DFT results

rVV10 predicts that ReNbS3Se (space group P3m1, No. 156) has an average volume per atom of 19.6 Å3/atom. r²SCAN+D3(BJ)-ATM predicts that orthorhombic lanthanum orthotantalate has a calculated smallest valence-to-conduction band gap at the same k-point of 3.970 eV. WC predicts that CrTa2Ti (space group P4/mmm, No. 123) has an average volume per atom of 15.8 Å3/atom. MACE-MPA-0 (machine-learned potential) predicts that Al2NP (space group P3m1, No. 156) has a compression modulus of 116 GPa. MEAM (force field) gives L12 Pd3Fe (+3% biaxial strain in the (110) plane) (remark: without LO-TO splitting) a highest optical phonon frequency at Γ of 201 1/cm. MACE-MPA-0+D3(BJ) (machine-learned potential) predicts that SiSbSe3 (space group R-3) has a compression modulus of 22 GPa. PET-MAD-S 1.6 (machine-learned potential) predicts that RhAl5 (space group I4/mcm) has an average volume per atom of 16.4 Å3/atom. DFT (r2SCAN) predicts that ScLaS3 (space group Cmcm, No. 63) (on the lattice of LaYS3) has a lowest ω_opt(Γ) (< 0 if imaginary) of 67.18 1/cm, an average ε_∞ of 7.064 and a mean long-wavelength refractive index of 2.658. AM05 gives CaH4S2Br2 (space group C2/m, No. 12) a calculated smallest valence-to-conduction band gap at the same k-point of 4.172 eV. DFT (r2SCAN) predicts that SnCuRhTi (space group F-43m, No. 216) has a lowest ω_opt(Γ) (< 0 if imaginary) of 105.9 1/cm. DFT (LDA) predicts that D03-ordered triiron aluminide (remark: doubtful) has an average volume per atom of 10.6 Å3/atom. DFT (PBEsol) gives VAlGaInAs4 (space group Pm, No. 6) (+2.4% uniaxial strain along [100]) (remark: without LO-TO splitting) a highest optical phonon frequency at Γ of 339 1/cm. PET-OMat-S (machine-learned potential) gives AlGa3InSb5 (space group R3m, No. 160) a Hill shear modulus of 24.88 GPa, an E_Hill of 62.19 GPa, an elastic constant C11 of 77.42 GPa, an elastic constant C12 of 24.86 GPa, an elastic constant C13 of 20.17 GPa and an elastic constant C33 of 87.73 GPa. DFT (r2SCAN) gives Al6PAs2Sb3 (space group P3m1, No. 156) (remark: without LO-TO splitting) a highest optical phonon frequency at Γ of 426 1/cm. DFT (r2SCAN) gives NbSi2C3 (space group I-4m2, No. 119) (remark: without LO-TO splitting) a highest optical phonon frequency at Γ of 791 1/cm. rev-vdW-DF2 predicts that VTiGe (space group Ima2, No. 46) has a D(E) averaged from about 0.2 eV below to about 0.2 eV above E_F of 0.820 states/eV per atom.